rhombohedral As2Au3K2Rb (R-3m)
functional: r2SCAN+rVV10
conduction-band effective mass parallel to the ab plane: 0.17 mₑ
electron effective mass along the c axis: 1.0 mₑ

triclinic CLa2N2O4Si (P-1)
functional: r²SCAN
electron effective mass along a direction 12° from [011]: 5.2 mₑ
electron effective mass along a direction 16° from [1−11]: 14 mₑ
electron effective mass along a direction 7° from [10−1]: 20 mₑ

orthorhombic AlS5Sr2Ti (Cmc21)
functional: r²SCAN
conduction-band effective mass along a: 7.7 mₑ

tetragonal Bi3Ca5F (I4/mcm)
functional: r2SCAN+rVV10
conduction-band effective mass parallel to the ab plane: 0.20 mₑ
electron effective mass along the c axis: 0.17 mₑ

tetragonal AuK5O2Se (P4/mmm)
functional: r2SCAN+rVV10
conduction-band effective mass parallel to the ab plane: 0.76 mₑ
electron effective mass along the c axis: 2.1 mₑ

triclinic C18H16FN (P-1)
functional: r2SCAN+rVV10
electron effective mass along a direction 18° from [10−1]: 3.7 mₑ
electron effective mass along a direction 22° from [101]: 13 mₑ
effective mass of electrons (9° from the normal to the a–c plane): 16 mₑ

LaAg2Cl5 (C2/c)
functional: r2SCAN+rVV10
electron effective mass along b: 0.57 mₑ
electron effective mass along a direction 3° from [101]: 0.65 mₑ
electron effective mass along a direction 19° from [10−1]: 0.86 mₑ

orthorhombic BaF6Sn (Cmme)
functional: r²SCAN
conduction-band effective mass along a: 0.65 mₑ
electron effective mass along b: 0.71 mₑ
electron effective mass along the c axis: 0.81 mₑ

tetragonal ClPoSm (P4/nmm)
functional: r2SCAN+rVV10
conduction-band effective mass parallel to the ab plane: 0.31 mₑ
electron effective mass along the c axis: 0.94 mₑ

SnBr4·5H2O (C2/c)
functional: r2SCAN+rVV10
electron effective mass along a direction 7° from [10−1]: 0.40 mₑ
electron effective mass along b: 1.0 mₑ
electron effective mass at 22° from c*: 1.3 mₑ

triclinic FeMo2Se4 (P-1)
functional: r²SCAN
electron effective mass at 4° from c*: 0.23 mₑ
conduction-band effective mass at 4° to the b direction: 1.7 mₑ
effective mass mn* for electrons 4° away from the a axis: 2.9 mₑ

trigonal CoO6PuZn (P-31c)
functional: r2SCAN+U
conduction-band effective mass parallel to the ab plane: 8.0 mₑ
electron effective mass along the c axis: 6.7 mₑ

orthorhombic BiF4Rb (Pmmn)
functional: r²SCAN
conduction-band effective mass along a: 1.0 mₑ
electron effective mass along b: 1.6 mₑ
electron effective mass along the c axis: 6.2 mₑ

NiSe2O5 (Pbcn)
functional: r2SCAN+U
electron effective mass along the c axis: 1.1 mₑ
conduction-band effective mass along a: 1.4 mₑ
electron effective mass along b: 1.4 mₑ

tetragonal Cu2LaLuO2S2 (P4mm)
functional: r²SCAN
conduction-band effective mass parallel to the ab plane: 0.31 mₑ
electron effective mass along the c axis: 0.69 mₑ

tetragonal ordered LaOI0.25Cl0.75 (P4mm)
functional: r2SCAN+rVV10
conduction-band effective mass parallel to the ab plane: 0.66 mₑ
electron effective mass along the c axis: 9.1 mₑ